Simulation summary

Task: estimate the r2SCAN+rVV10 result for the Ruddlesden-Popper form of Sr5Ti4O13 ((001) film at -2% biaxial strain, space group Ccce) (remark: not checked against measurements).
Answer: effective co-ordination number of titanium 5.9, largest deviation of Ti from its ideal lattice site 0.05 Å and largest deviation of O from its ideal lattice site 0.24 Å

Task: estimate the r2SCAN+rVV10 result for perovskite SrTiO3 with 1 In for Ti and 1 Ta for Ti in 8 formula units (lowest arrangement found, stress-free, space group P1) (remark: not checked against measurements; functionals give different space groups).
Answer: effective co-ordination number of titanium 5.7, largest deviation of Ti from its ideal lattice site 0.13 Å, ⟨Ta–X⟩ bond length 1.973 Å, minimum bond length around Ta 1.925 Å, effective co-ordination number of tantalum 5.9 and largest deviation of Ta from its ideal lattice site 0.02 Å

Task: estimate the r2SCAN+rVV10 result for the polar Pca2₁ phase of Hf0.5Zr0.5O2 with 12.5 cat.% Ti (zero external stress, random alloy modelled by one Hf14Zr14Ti4O64 SQS).
Answer: ECN(Ti) 6.0, mean interatomic distance from Ti to its bonded neighbors 2.012 Å, ECN(Hf) 6.7, mean interatomic distance from Hf to its bonded neighbors 2.126 Å, ECN(Zr) 6.7 and mean interatomic distance from Zr to its bonded neighbors 2.140 Å

Q: What does r2SCAN+rVV10 give for BaTiO3 in its perovskite form (Cm-symmetry film with -1% equibiaxial strain in the (001) plane) (remark: not checked against measurements; functionals give different space groups)?
A: The effective co-ordination number of titanium is 5.2, the largest deviation of Ti from its ideal lattice site is 0.18 Å and the largest deviation of O from its ideal lattice site is 0.04 Å.